Relaxed structures from a DFT study of interstitial B at the (111) twin boundary in MnP-type NiSi

They can include metastable forms and reference structures, such as a clean host or a free molecule. Learned potentials proposed many of the starting structures, and made any amorphous part.

A bicrystal and its third vector (BNi120Si120), relaxed in r2SCAN:
241
Lattice="10.3848 6.2326 0 -7.9396 6.2326 0 0 0 25.4589" pbc="T T T"
Ni 0.102 1.309 0
Ni -0.793 5.011 0
Ni 5.316 5.01 0
Ni -1.732 7.542 0
Ni 4.379 7.543 0
Ni 3.485 11.242 0
Si -4.024 7.242 1.133
Si 2.082 7.242 1.133
Si 8.191 7.242 1.133
Ni 2.182 2.55 1.296
Si -0.033 3.242 1.299
Si -2.479 4.262 1.334
Si 3.629 4.259 1.333
Ni 0.351 8.783 1.298
Ni 6.459 8.783 1.297
Si -1.864 9.474 1.3
Si 4.244 9.475 1.3
Si 1.798 10.493 1.332
Ni -4.699 5.039 1.539
Ni 1.409 5.039 1.538
Ni 7.516 5.038 1.539
Si -6.438 6.578 1.65
Si -0.33 6.579 1.652
Si 5.78 6.58 1.65
Ni -2.551 6.245 2.485
Ni 3.559 6.245 2.479
Ni 9.664 6.246 2.484
Ni -1.694 2.526 2.758
Ni -3.525 8.757 2.759
Ni 2.583 8.758 2.758
Si 2.142 2.174 3.499
Si 0.308 8.406 3.5
Si 6.416 8.406 3.501
Ni 0.431 3.694 3.667
Ni -1.402 9.926 3.669
Ni 4.704 9.926 3.671
Si -4.289 5.477 3.8
Si 1.819 5.482 3.797
Si 7.927 5.479 3.801
Si -1.821 4.498 3.89
Si 4.285 4.498 3.885
Si 2.454 10.73 3.885
Ni -6.519 6.241 3.998
Ni -0.411 6.242 4.003
Ni 5.696 6.241 3.999
Si -0.301 1.535 4.245
Si 3.973 7.764 4.249
Si -2.133 7.766 4.25
Ni -4.387 7.476 4.984
Ni 1.717 7.479 4.988
Ni 7.828 7.478 4.987
Ni -3.541 3.738 5.241
Ni 2.564 3.742 5.237
Ni 0.736 9.971 5.238
Si 0.306 3.438 5.954
Si -1.522 9.67 5.956
Si 4.586 9.664 5.957
Ni -1.4 4.967 6.18
Ni 4.71 4.97 6.167
Ni 2.88 11.197 6.166
Si -6.113 6.734 6.31
Si -0.007 6.732 6.316
Si 6.104 6.733 6.311
Si -3.653 5.73 6.395
Si 2.454 5.732 6.391
Si 8.565 5.73 6.392
Ni -0.428 1.265 6.531
Ni -2.264 7.499 6.541
Ni 3.849 7.496 6.539
Si -2.135 2.794 6.749
Si 3.972 2.8 6.739
Si 2.141 9.027 6.748
Ni 1.711 2.497 7.464
Ni -0.117 8.724 7.468
Ni 5.993 8.724 7.47
Ni -5.376 4.981 7.718
Ni 0.735 4.982 7.721
Ni 6.843 4.985 7.72
Si -1.52 4.687 8.469
Si 4.585 4.695 8.456
Si 2.745 10.918 8.45
Ni -3.245 6.219 8.716
Ni 2.866 6.225 8.702
Ni 8.962 6.22 8.706
Si -0.005 1.737 8.816
Si -1.826 7.965 8.824
Si 4.273 7.971 8.827
Si -5.481 6.99 8.863
Si 0.636 6.98 8.899
Si 6.733 6.981 8.901
Ni -2.258 2.532 9.035
Ni 3.871 2.528 9.018
Ni 2.024 8.766 9.037
Si -3.97 4.053 9.215
Si 2.153 4.056 9.212
Si 0.314 10.286 9.213
Ni 5.987 3.71 9.945
Ni -0.144 3.694 9.988
Ni 4.135 9.938 9.962
Ni -7.208 6.203 10.182
Ni -1.106 6.217 10.215
Ni 4.997 6.222 10.227
Si 2.777 5.895 11.048
Si -3.32 5.88 11.064
Si 8.888 5.885 11.055
Ni -5.046 7.436 11.136
Ni 1.034 7.425 11.161
Ni 7.134 7.42 11.153
Si 0.574 1.912 11.369
Si -1.831 2.991 11.418
Si 4.329 3.026 11.391
Ni -4.036 3.689 11.424
Ni 2.08 3.704 11.431
Si -1.194 8.192 11.391
Si 4.914 8.2 11.393
Si 2.468 9.224 11.423
Ni 0.249 9.914 11.423
Si -5.769 5.227 11.589
Si 0.344 5.244 11.596
Si 6.459 5.225 11.594
Ni -1.113 1.217 12.729
B 2.166 2.169 12.729
Ni -1.956 4.927 12.729
Ni 4.159 4.923 12.729
Ni -2.911 7.475 12.729
Ni 3.224 7.451 12.729
Ni 2.315 11.156 12.728
Si -5.769 5.227 13.869
Si 0.345 5.244 13.863
Si 6.459 5.225 13.865
Si -1.831 2.991 14.04
Ni -4.036 3.688 14.034
Ni 2.08 3.704 14.027
Si 2.468 9.224 14.034
Ni 0.249 9.913 14.036
Si 0.575 1.911 14.089
Si 4.329 3.026 14.068
Si -1.194 8.191 14.068
Si 4.915 8.199 14.065
Ni -5.047 7.436 14.321
Ni 1.035 7.425 14.298
Ni 7.135 7.419 14.306
Si -3.32 5.879 14.394
Si 2.778 5.895 14.41
Si 8.888 5.885 14.403
Ni -1.107 6.217 15.244
Ni 4.997 6.222 15.233
Ni -7.208 6.202 15.277
Ni -0.143 3.693 15.471
Ni 5.987 3.709 15.514
Ni 4.135 9.938 15.495
Si -3.969 4.053 16.242
Si 2.153 4.056 16.246
Si 0.314 10.286 16.245
Ni -2.257 2.532 16.423
Ni 3.872 2.528 16.44
Ni 2.024 8.766 16.42
Si -0.005 1.736 16.643
Si -5.48 6.989 16.595
Si 0.636 6.98 16.56
Si 6.734 6.981 16.558
Si -1.826 7.963 16.635
Si 4.272 7.971 16.633
Ni -3.245 6.218 16.743
Ni 2.866 6.225 16.757
Ni 8.962 6.219 16.753
Si -1.519 4.685 16.99
Si 4.585 4.694 17.003
Si 2.745 10.918 17.008
Ni -5.375 4.98 17.74
Ni 0.736 4.982 17.738
Ni 6.844 4.985 17.739
Ni 1.712 2.496 17.995
Ni -0.117 8.723 17.991
Ni 5.993 8.724 17.989
Si -2.134 2.794 18.709
Si 3.973 2.8 18.719
Si 2.142 9.026 18.71
Ni -0.428 1.264 18.928
Ni -2.263 7.498 18.918
Ni 3.85 7.496 18.92
Si -3.653 5.73 19.064
Si 2.455 5.733 19.067
Si 8.565 5.73 19.067
Si -6.112 6.733 19.149
Si -0.006 6.731 19.143
Si 6.104 6.732 19.148
Ni -1.4 4.967 19.279
Ni 4.71 4.97 19.291
Ni 2.88 11.197 19.291
Si 0.306 3.438 19.505
Si -1.522 9.67 19.503
Si 4.585 9.664 19.502
Ni -3.541 3.738 20.217
Ni 2.564 3.742 20.222
Ni 0.736 9.971 20.22
Ni -4.387 7.476 20.474
Ni 1.716 7.478 20.471
Ni 7.827 7.477 20.472
Si -0.301 1.535 21.214
Si -2.133 7.767 21.209
Si 3.973 7.765 21.21
Ni -6.518 6.241 21.46
Ni -0.411 6.242 21.454
Ni 5.697 6.241 21.459
Si -1.82 4.498 21.568
Si 4.285 4.498 21.574
Si 2.455 10.73 21.573
Si -4.289 5.476 21.659
Si 1.819 5.482 21.662
Si 7.927 5.478 21.658
Ni 0.43 3.694 21.793
Ni -1.403 9.925 21.791
Ni 4.705 9.925 21.789
Si 2.141 2.174 21.96
Si 0.308 8.406 21.96
Si 6.415 8.406 21.959
Ni -1.695 2.527 22.701
Ni -3.526 8.757 22.7
Ni 2.583 8.758 22.701
Ni -2.551 6.245 22.973
Ni 3.559 6.245 22.979
Ni 9.664 6.245 22.974
Si -6.438 6.578 23.808
Si -0.33 6.579 23.806
Si 5.78 6.58 23.808
Ni -4.699 5.039 23.92
Ni 1.409 5.039 23.921
Ni 7.516 5.038 23.92
Si -2.479 4.262 24.125
Si 3.629 4.259 24.126
Si 1.798 10.493 24.127
Ni 2.182 2.55 24.163
Si -0.033 3.242 24.16
Ni 0.351 8.783 24.161
Ni 6.459 8.783 24.162
Si -1.864 9.474 24.159
Si 4.244 9.475 24.159
Si -4.024 7.242 24.326
Si 2.082 7.242 24.326
Si 8.191 7.242 24.326

A bicrystal and its third vector (BNi40Si40), relaxed in r2SCAN:
81
Lattice="6.1081 0 -0.0001 -1.8314 6.2326 0.0001 -0.0004 0.0004 25.5389" pbc="T T T"
Ni 0.112 1.303 0.001
Ni -0.783 5.004 0.001
Si 3.927 1.006 1.134
Ni 2.194 2.546 1.295
Si -0.021 3.236 1.301
Si 3.641 4.256 1.335
Ni 1.421 5.034 1.538
Si 1.515 0.342 1.651
Ni 5.403 0.01 2.481
Ni 4.426 2.523 2.759
Si 2.149 2.175 3.497
Ni 0.438 3.694 3.673
Si 1.829 5.48 3.798
Si 4.295 4.495 3.889
Ni 1.427 0.009 4.003
Si -0.292 1.534 4.249
Ni 3.559 1.245 4.982
Ni 2.573 3.74 5.239
Si 0.316 3.44 5.961
Ni -1.392 4.971 6.177
Si 1.835 0.507 6.313
Si 2.46 5.731 6.392
Ni 5.688 1.264 6.538
Si 3.978 2.794 6.743
Ni 1.72 2.503 7.475
Ni 0.743 4.986 7.73
Si 4.586 4.678 8.462
Ni 2.865 6.224 8.71
Si 0.005 1.749 8.827
Si 2.461 0.757 8.868
Ni 3.869 2.528 9.028
Si 2.151 4.057 9.237
Ni -0.141 3.704 10.002
Ni -1.108 6.215 10.186
Ni 2.863 1.217 11.143
Si 2.782 5.904 11.057
Si 0.549 1.905 11.418
Si 4.279 3.045 11.422
Ni 2.042 3.723 11.467
Si 0.303 5.262 11.628
Ni 4.925 1.246 12.77
B 2.147 2.17 12.77
Ni 4.096 4.946 12.771
Si 0.304 5.259 13.914
Si 0.549 1.904 14.123
Si 4.279 3.044 14.12
Ni 2.043 3.721 14.075
Ni 2.863 1.216 14.398
Si 2.782 5.903 14.485
Ni -1.108 6.213 15.355
Ni -0.141 3.702 15.54
Si 2.151 4.055 16.305
Ni 3.868 2.525 16.514
Si 2.461 0.755 16.673
Si 0.005 1.747 16.715
Ni 2.865 6.221 16.832
Si 4.586 4.676 17.079
Ni 0.743 4.983 17.812
Ni 1.72 2.501 18.067
Si 3.977 2.792 18.798
Ni 5.687 1.262 19.004
Si 2.46 5.729 19.149
Si 1.834 0.505 19.228
Ni -1.392 4.968 19.364
Si 0.315 3.438 19.58
Ni 2.572 3.738 20.302
Ni 3.558 1.243 20.559
Si -0.294 1.532 21.293
Ni 1.426 0.007 21.538
Si 4.294 4.494 21.652
Si 1.828 5.478 21.743
Ni 0.437 3.693 21.868
Si 2.148 2.173 22.043
Ni 4.425 2.522 22.782
Ni 5.401 0.008 23.06
Si 1.514 0.341 23.89
Ni 1.42 5.033 24.004
Ni 2.192 2.544 24.245
Si -0.022 3.236 24.241
Si 3.639 4.254 24.207
Si 3.926 1.005 24.407
